r²SCAN with a full core hole run on amorphous InGaZnO4, O atom (of a hydroxyl; neighbours Zn at 2.00 Å (which has 4 O), Zn at 2.03 Å (4 O), Zn at 2.04 Å (4 O); H at 0.978 Å; 0.98 Å from the defect) at interstitial H (charge +1; as a hydroxyl; nearest metals Zn at 2.3 Å, Zn at 2.6 Å, Zn at 2.6 Å, Zn at 2.7 Å and Ga at 2.8 Å), 1 eV broadening, energy scale calibrated to ZnO's measured peak (remark: such values missed their lab check; a learned potential made the glass) finished: photon energy at which the O K-edge absorption cross section first reaches 0.25 Mb = 533.83 eV, normalized first moment of the O K-edge XAS spectrum over 528–548 eV = 539.63 eV, energy position of peak 1 of 2 in the O K-edge X-ray absorption near-edge structure = 538.1 eV, O K-edge absorption peak energy (2nd of 2 peaks) = 547.1 eV
r²SCAN with half a core hole run on a-In–Ga–Zn–O with cation ratio In:Ga:Zn = 3:1:2, mean spectrum of 8 random O atoms, defect-free, quenched sample 4, 1 eV broadening, energy scale calibrated to ZnO's measured peak (remark: such values missed their lab check; a learned potential made the glass) finished: photon energy at which the O K-edge absorption cross section first reaches 0.25 Mb = 531.30 eV, normalized first moment of the O K-edge XAS spectrum over 528–548 eV = 538.68 eV, energy position of peak 1 of 2 in the O K-edge X-ray absorption near-edge structure = 534.8 eV, O K-edge absorption peak energy (2nd of 2 peaks) = 537.4 eV